According to r2SCAN+rVV10, initially bare Ru(10-10), after adsorbing 8.7 S per nm² (0.92 nm² cell) (remark: r2SCAN+rVV10's magnetism here may be an artefact) has a mean Bader charge before modification of surface Ru bonded to 1 S of the added atoms of -0.03 e, a mean Bader charge of surface Ru bonded to 1 added S, after modification of 0.14 e, a mean d(Ru–Ru) of intact back bonds, pre-modification, surface Ru receiving 1 added S of 2.642 angstrom and an average backbond length to Ru after the modification for surface Ru bound to 1 of the added S (intact backbonds only) of 2.650 angstrom.
According to r2SCAN, an O atom (bonded to 3 In; to 4 In without the defect; 3.65 Å from the defect) at an O vacancy holding two H (charge +2; as one H on metal and a hydroxyl; the missing O was bonded to 4 In; nearest metals In at 2.0 Å, In at 2.3 Å, In at 2.4 Å, In at 2.9 Å and In at 4.0 Å) in glassy In2O3 (remark: not checked against measurements; a learned potential made the glass; without the cell's charged background, about 0.2 eV higher per unit of positive charge; with the core hole its sign may differ) has an initial-state oxygen 1s core-electron binding energy minus its mean value in the film without defects of 0.38 eV and a defect-induced initial-state shift in the O 1s binding energy of the same atom of 0.01 eV.
According to HSE06-D3(BJ)//r2SCAN+rVV10, the etch step (*N)(*O)2Si(NH2) + HF(g) + HF(g) → (*N)(*O)2SiF + HF(g) + NH3(g) (HF replacing NH2, with a second HF as the proton's relay) on amorphous Si2N2O with 1.7 NH2, 3.4 OH and 3.4 NH per nm² (at the Si that starts bonded to O at 1.63, O at 1.64, N at 1.71 and N at 1.72 Å, whose 1.71 Å bond breaks, 1.18 nm² cell) (remark: not checked against measurements; one patch of a glass that a learned potential made; one site of one small amorphous model; the surface is metastable, as it has a lower form) has an energy change on co-adsorbing the two unreacted molecules (negative means bound) of -1.64 eV.
According to r2SCAN, Ga diffusing by the vacancy mechanism in niobium nitride (NbN) (#187) (on N's site, paired with a vacancy of N) (remark: not checked against measurements) has a vacancy–solute binding energy, positive for attraction of 0.54 eV.
At the rev-vdW-DF2//r2SCAN+rVV10 level, the reaction H2S(g) → S(surface) + H2(g) on initially bare Ge(100), with buckled dimers (p(2×2)), after adsorbing 0.8 S per nm² (1.28 nm² cell) (remark: r2SCAN+rVV10 missed its lab check on metals) shows a mean reaction energy between zero coverage and this coverage of -0.64 eV.
According to r2SCAN+rVV10 on rescaled rev-vdW-DF2 geometries, Si substituted for one Ti atom 0.2 Å below the TiN(100) surface (remark: the same calculation in rev-vdW-DF2 missed its lab check on pure metals; reference state: run without spin, though it may be magnetic) has a segregation energy E_seg with respect to the same type of site at a depth of 4.2 Å (negative if this site is favoured) of -0.29 eV.
At the PBEsol level, the band of the bend of NH bonded to two Si (mixed with the wag of CH2 bonded to C and Si; one mode per cell) at the reacting site after the step N-H* + Si(nPr)(OMe)3 → N-Si(nPr)(OMe)2* + MeOH on (0001)-oriented β-Si3N4 with 6.0 NH2 and 6.0 NH surface species per nm² (1.5 nm² cell) (remark: not checked against measurements; the product may have lower forms) shows an absolute IR intensity A per cell (E-field perpendicular to the surface) of 85 km/mol.
At the r2SCAN on r2SCAN+rVV10 geometries level, an F atom (in F5Mo; bonded to Mo, and to 2 La of the surface; F-Mo 2.07 Å, F-surface La 2.70 to 2.71 Å) of reacted MoF6 (split into F5MoO (with O from the slab, on La) and F (on La)) on pristine hexagonal La2O3(0001) (coverage 0.83 per nm²) (remark: other products may be lower; a little less sure, as it converged slowly) shows a Bader charge of F with the core hole (hole charge included) of -0.03 e and an increase in the adsorbate's Bader electron population with the core hole (an overestimate of the charge transfer) of 0.30.
According to PBE0-D3(BJ)/SMD//B3LYP-D4, the aqueous cleavage of the Si-N bond of SiCl(OH)2-NHSiH3 (a cluster model of nitride with leftover Cl) by H3PO4 with H3O⁺ (3 further explicit waters, etchant at 1 mol/L, its parts already together, associative path) (remark: this method missed its lab check) has a ΔG_RC relative to isolated reactants (T = 25 °C) of 19.1 kJ/mol, a Gibbs free energy of the first transition state (Si-O bond formation) relative to the separated reactants at 25 °C of 36.0 kJ/mol, a Gibbs free energy of the intermediate (adduct) relative to the separated reactants at 25 °C of 2.5 kJ/mol, a free energy of the second transition state (Si–N bond breaking) relative to the isolated reactants at 25 °C of 28.4 kJ/mol and a relative free energy of the product complex (PC) at 25 °C, with the sum of the isolated reactants set to zero of -38.0 kJ/mol.
At the binary-encounter-Bethe (BEB) theory on G0W0 levels//ωB97X-D3(BJ) level, gaseous In(O)Me (name: methyloxoindium) (remark: not checked against measurements) shows a k_ion (Maxwellian electrons, k_BT = 2 eV) of 4.2e-16 m³/s, a k_ion (Maxwellian electrons, k_BT = 3 eV) of 2.8e-15 m³/s, a k_ion (Maxwellian electrons, k_BT = 5 eV) of 1.5e-14 m³/s and a k_ion (Maxwellian electrons, k_BT = 10 eV) of 7e-14 m³/s.
At the r2SCAN level, a Ta_i center in MgAl2O4 spinel (#227) shows a Ta–O nearest-neighbour bond length for charge +5 of 1.91 angstrom, a Ta–O nearest-neighbour bond length for charge +4 of 1.98 angstrom, a Ta–O nearest-neighbour bond length for charge +3 of 2.04 angstrom, a Ta–O nearest-neighbour bond length for charge +2 of 2.12 angstrom, a Ta–O nearest-neighbour bond length for charge +1 of 1.87 angstrom and a Ta–O nearest-neighbour bond length for charge 0 of 1.89 angstrom.
At the r2SCAN+rVV10 level, the band of the torsion of OH bonded to Hf (one mode per cell) at the reacting site before the step O-Hf(C5H5)(NMe2)(OH)* + H2O → O-Hf(C5H5)(OH)2* + HNMe2 (earlier: HfCp(NMe2)3 binds at O-H and loses NMe2 as HNMe2, then H2O replaces the grafted group's NMe2 with OH, releasing HNMe2) on Q³ α-cristobalite SiO2(101) surface (4.9 SiOH nm⁻²) (1.6 nm² cell) (remark: less sure, as it couples to atoms that were held) shows a portion of the band attributable to the stated motion of 77 %.